First-principles data

According to LDA (VWN), LuInGa₂O₆ (R3) has an electron band mass of 0.25 m₀. According to r2SCAN+rVV10, ScTaO4 (P21/c) has an electron band mass of 1.42 m₀. According to mBJ, Bi₂FeAlO₆ (R3) (remark: not the ground state) has an electron band mass of 3.35 m₀. According to r²SCAN, Li3SrAlTe4 (P-43m) (+1% biaxial strain in the (001) plane) has an electron band mass of 0.33 m₀. At the LDA level, ordered GaSe₀.₆₂₅S₀.₃₇₅ (Cm) shows an electron band mass of 0.14 m₀. According to PBEsol, Hf₃SiO₈ (Fmm2) (on the lattice of Hf3TiO8) (remark: doubtful) has an electron band mass of 1.37 m₀. At the r²SCAN level, α-PbO2-type SnO2 (Pbcn) shows an electron band mass of 0.21 m₀. When SnO2 (P42/mnm) is measured, the electron mass is 0.3 m_e (density-of-states). According to PBEsol, CdSn₃O₄ (P4mm) has an electron band mass of 0.89 m₀.